Computed values

crystal, space group, system, functional, remark, maximum site-projected spin moment [μB]
Na3NiO2, P42/mnm, AFM stacking of FM (001) layers, hybrid DFT (HSE06), -, 0.938
BeMn3Te4, P-4m2, "under uniaxial strain of +2.25% in the [110] direction, other dimensions fixed", hybrid DFT (HSE06), -, 4.482
Mn2NiWO6, R3, -, DFT (r2SCAN), -, 4.480
CdCrF6, R-3, at the lattice parameters of CdMoF6, DFT (r2SCAN), -, 1.734
MnSnF6, P-1, -, PBEsol+U, -, 4.642
Cs2RbCuF6, Fm-3m, -, DFT-LDA, -, 1.103
Sr2IrInO6, C2/m, "+1.5% biaxial strain parallel to (001), zero out-of-plane strain", hybrid DFT (HSE06), -, 1.268
CsCrTe2, R3m, at 0.5 GPa, MN15, -, 3.706
Au2Co2TeO6, C2/m, (010)-plane biaxial strain: +4.5%, hybrid DFT (HSE06), -, 2.718
IrPt4Ag3, P3m1, (0001)-plane biaxial strain: +1%, DFT (r2SCAN), doubtful, 0.644
FeCuAs2O6, R3, -, hybrid DFT (HSE06), doubtful, 3.908
Na3Mn2AsO6, C2/m, -, DFT (r2SCAN), -, 4.472
RbFeGaF6, P312, -, LDA+U, -, 3.783
Gd3Al5O12, Ia-3d, -, hybrid DFT (HSE06), -, 6.940
HfPtVS6, P312, -, HSE06+D3(BJ), -, 1.487
SrMnSeO6, P312, at the lattice parameters of SrMnSO6, TM, -, 2.624